r²SCAN+rVV10 gives t-ZrO₂:Cr (P42/nmc) with 12.5% Cr on the cation sublattice and 3.12% charge-compensating V_O on the O sublattice (no applied stress, one SQS realization with cell contents Zr₂₈Cr₄O₆₂) (remark: not checked against measurements; the tetragonal cell is distorted, and is tetragonal only on average) a computed electronic band gap (counting any defect levels) of 1.49 eV.
DFT-HSE06 predicts that monoclinic (P21/c) ZrO2 with La on 6.25% of the cation sites and W on 3.12% of the cation sites (stress-free, one quasi-random Zr29La2WO64 cell) (remark: not checked against measurements) has a computed electronic band gap (counting any defect levels) of 4.37 eV.
HSE06 on r²SCAN+rVV10 geometries gives t-Hf₀.₅Zr₀.₅O₂:Mg (P42/nmc) with 3.12% Mg on the cation sublattice and 1.56% charge-compensating V_O on the O sublattice (film constrained in plane to the (111) net of the polar phase, biaxially strained by 0%, own lowest-energy orientation, alloy modeled by one Zr₁₆Hf₁₅MgO₆₃ SQS) (remark: not checked against measurements) a computed electronic band gap (counting any defect levels) of 5.77 eV.
HSE06 on r²SCAN+rVV10 geometries gives Ce-doped monoclinic Hf₀.₅Zr₀.₅O₂ (P21/c) with 6.25% of cation sites substituted (film constrained in plane to the (111) net of the polar phase, biaxially strained by +1%, own lowest-energy orientation, alloy modeled by one Hf₁₅Zr₁₅Ce₂O₆₄ SQS) (remark: not checked against measurements) a computed electronic band gap (counting any defect levels) of 4.27 eV.
DFT-r2SCAN predicts that vacancy-compensated Y-doped Pca2₁ Hf₀.₅Zr₀.₅O₂, Y on 6.25% of cation sites and vacancies on 1.56% of O sites (film constrained in plane to the (111) net of the polar phase, biaxially strained by -1%, own lowest-energy orientation, alloy modeled by one Hf₁₅Zr₁₅Y₂O₆₃ SQS) (remark: not checked against measurements) has a computed electronic band gap (counting any defect levels) of 3.85 eV.
DFT-HSE06 gives tetragonal (P42/nmc) ZrO2 with Sr on 9.38% of the cation sites and compensating vacancies on 4.69% of the O sites (stress-free, one quasi-random Zr29Sr3O61 cell) (remark: not checked against measurements; the tetragonal cell is distorted, and is tetragonal only on average; nearer to cubic than to tetragonal) a computed electronic band gap (counting any defect levels) of 5.23 eV.
r²SCAN+rVV10 gives non-polar orthorhombic (Pbcn) Hf0.5Zr0.5O2 with Ti on 6.25% of the cation sites (clamped to the polar phase's (001) plane at -1% biaxial strain, in its own lowest orientation, one quasi-random Hf15Zr15Ti2O64 cell) (remark: not checked against measurements) a computed electronic band gap (counting any defect levels) of 3.94 eV.
HSE06 on r²SCAN+rVV10 geometries predicts that wurtzite ZnO with 50% Mg on the cation sublattice ((0001) thin film, -1% epitaxial strain, one Zn₂₄Mg₂₄O₄₈ SQS supercell, lowest unconstrained path found for ferroelectric switching of 48 f.u.) has a computed electronic band gap (at the transition state) of 3.70 eV.
DFT-r2SCAN gives vacancy-compensated Lu-doped Pca2₁ HfO₂, Lu on 6.25% of cation sites and vacancies on 1.56% of O sites ((001) film, 0% biaxial strain, one Hf₃₀Lu₂O₆₃ SQS) (remark: not checked against measurements) a computed electronic band gap (counting any defect levels) of 3.91 eV.
DFT-HSE06 predicts that cation-codoped polar orthorhombic ZrO₂ containing La (6.25% of cation sites) and Nb (6.25% of cation sites) (no applied stress, one SQS realization with cell contents Zr₂₈La₂Nb₂O₆₄) (remark: not checked against measurements) has a computed electronic band gap (counting any defect levels) of 4.75 eV.
DFT-PBEsol gives tetragonal (P42/nmc) HfO2 with Si on 3.12% of the cation sites and uncompensated vacancies on 1.56% of the O sites (stress-free, one quasi-random Hf31SiO63 cell) (remark: not checked against measurements) a computed electronic band gap (counting any defect levels) of 1.48 eV.
HSE06 on r²SCAN+rVV10 geometries predicts that wurtzite AlN with 25% Sc on the cation sublattice, the Sc atoms filling neighboring basal planes in turn (mechanically free, Al₃₆Sc₁₂N₄₈ cell, lowest of the unconstrained pathways found for reversing the polarization of 48 formula units) has a computed electronic band gap (at the transition state) of 4.30 eV.
DD-PBE0 on r²SCAN+rVV10 geometries predicts that rocksalt MgO (pseudomorphic (001) layer on VN, I4/mmm symmetry) (remark: not checked against measurements) has a computed electronic band gap of 8.42 eV.
HSE06 on r²SCAN+rVV10 geometries gives zb-Ga₀.₇₅Sc₀.₂₅N:Al with Al on 25% of cation sites (no applied stress, one SQS realization with cell contents Ga₂₄Sc₁₂Al₁₂N₄₈) (remark: this method missed its lab check) a computed electronic band gap (counting any defect levels) of 4.01 eV.
HSE06 on r²SCAN+rVV10 geometries gives ferroelectric orthorhombic (Pca2_1) Hf₀.₅Zr₀.₅O₂ with 1.56% uncompensated oxygen vacancies (per O site) ((001) film, -2% biaxial strain, one Hf₁₆Zr₁₆O₆₃ SQS) (remark: not checked against measurements) a computed electronic band gap (counting any defect levels) of 2.49 eV.
HSE06 on r²SCAN+rVV10 geometries gives the 4H polytype of LaAlO₃ (relaxed to zero stress, P6̄2c symmetry) (remark: not checked against measurements; the 4H hexagonal cell's phonons weren't tested) a computed electronic band gap of 5.50 eV.
HSE06 on r²SCAN+rVV10 geometries gives wurtzite-type Al₀.₇₅Sc₀.₂₅N substituted with beryllium on 18.8% of the cation sites and compensating nitrogen vacancies on 6.25% of the nitrogen sites (stress-free, single Al₂₇Sc₁₂Be₉N₄₅ special quasirandom structure, lowest-barrier path found without constraints for polarization reversal in 48 formula units) a computed electronic band gap (at the transition state) of 3.02 eV.
HSE06 on r²SCAN+rVV10 geometries gives a van der Waals stack of 5 MoS₂ monolayers arranged as AbA CaC AbA CaC AbA (stacking written from the bottom layer up, anion sites capitalized) (remark: not checked against measurements) a computed electronic band gap of 1.51 eV.
r²SCAN+rVV10 predicts that Gd-substituted Al₀.₆₇Sc₀.₃₃N in the layered hexagonal phase, kept flat, with Gd at 12.5% cation-site occupancy (no applied stress, one SQS realization with cell contents Al₂₆Sc₁₆Gd₆N₄₈) (remark: the same calculation in HSE06 missed its lab check; 4f levels left out) has a computed electronic band gap (counting any defect levels) of 1.38 eV.
HSE06 on r²SCAN+rVV10 geometries gives Al/Ta co-doped orthorhombic Pbcn Hf₀.₅Zr₀.₅O₂ with 12.5% Al and 12.5% Ta on the cation sites (no applied stress, one SQS realization with cell contents Hf₁₂Zr₁₂Al₄Ta₄O₆₄) (remark: not checked against measurements) a computed electronic band gap (counting any defect levels) of 5.37 eV.
DFT-HSE06 predicts that B-Gd co-doped wurtzite AlN with 12.5% B and 12.5% Gd on the cation sites (no applied stress, one SQS realization with cell contents Al₃₆B₆Gd₆N₄₈) (remark: this method missed its lab check; 4f levels left out) has a computed electronic band gap (counting any defect levels) of 3.74 eV.
HSE06 on r²SCAN+rVV10 geometries gives (Al, Nb):Hf₀.₅Zr₀.₅O₂, antipolar orthorhombic Pbca, Al/(all cations) = 12.5%, Nb/(all cations) = 12.5% (no applied stress, one SQS realization with cell contents Hf₁₂Zr₁₂Al₄Nb₄O₆₄) (remark: not checked against measurements) a computed electronic band gap (counting any defect levels) of 4.37 eV.
HSE06 on r²SCAN+rVV10 geometries gives wurtzite GaN with 16.7% B on the cation sublattice (0% biaxially strained (0001) film, disorder represented by a single Ga₄₀B₈N₄₈ SQS, concerted polarization flip through the flat-layered hexagonal structure) a computed electronic band gap (at the transition state) of 3.20 eV.
DFT (LDA) predicts that vacancy-compensated Ba-doped Pca2₁ ZrO₂, Ba on 3.12% of cation sites and vacancies on 1.56% of O sites (film constrained in plane to the (001) net of the polar phase, biaxially strained by +1%, own lowest-energy orientation, alloy modeled by one Zr₃₁BaO₆₃ SQS) (remark: not checked against measurements) has a computed electronic band gap (counting any defect levels) of 3.70 eV.
DFT-PBEsol predicts that zb-ZnO:Cd with Cd on 8.33% of cation sites (no applied stress, one SQS realization with cell contents Zn₄₄Cd₄O₄₈) (remark: the same calculation in HSE06 missed its lab check) has a computed electronic band gap (counting any defect levels) of 0.46 eV.
optB86b-vdW gives a 5-layer stack of WSe2 in AbA CaC BcB CaC AcA stacking (stacking written from the bottom layer up, anion sites capitalized) (remark: not checked against measurements) a computed electronic band gap of 1.08 eV.
HSE06 on r²SCAN+rVV10 geometries predicts that Ge-doped wurtzite AlN with Ge on 12.5% of cation sites and charge-compensating vacancies on 4.17% of cation sites (no applied stress, one SQS realization with cell contents Al₄₀Ge₆N₄₈) (remark: this method missed its lab check) has a computed electronic band gap (counting any defect levels) of 3.64 eV.
HSE06 on r²SCAN+rVV10 geometries gives ferroelectric orthorhombic (Pca2_1) HfO₂ with 3.12% uncompensated oxygen vacancies (per O site) ((111) film at -2% biaxial strain, Hf32O62 cell, uniform polarization reversal through the tetragonal structure) a computed electronic band gap (at the transition state) of 2.33 eV.
DFT-r2SCAN predicts that vacancy-compensated Ca-doped Pca2₁ Hf₀.₅Zr₀.₅O₂, Ca on 3.12% of cation sites and vacancies on 1.56% of O sites ((111) film, +2% biaxial strain, one Zr₁₆Hf₁₅CaO₆₃ SQS) (remark: not checked against measurements) has a computed electronic band gap (counting any defect levels) of 4.02 eV.
HSE06 on r²SCAN+rVV10 geometries predicts that wurtzite ZnO with 2.08% uncompensated vacancies on the oxygen sublattice (variable-cell relaxation to zero stress, Zn₄₈O₄₇ supercell) (remark: this method missed its lab check) has a computed electronic band gap (counting any defect levels) of 2.49 eV.
DFT (LDA) gives zb-Al₀.₈₃Sc₀.₁₇N:In with In on 16.7% of cation sites (no applied stress, one SQS realization with cell contents Al₃₂Sc₈In₈N₄₈) (remark: the same calculation in HSE06 missed its lab check) a computed electronic band gap (counting any defect levels) of 2.83 eV.
HSE06 on r²SCAN+rVV10 geometries gives P21/c HfO₂ with 3.12% of the cations replaced by Mn, charge-balanced by O vacancies at 1.56% site concentration (no applied stress, one SQS realization with cell contents Hf₃₁MnO₆₃) (remark: not checked against measurements) a computed electronic band gap (counting any defect levels) of 3.89 eV.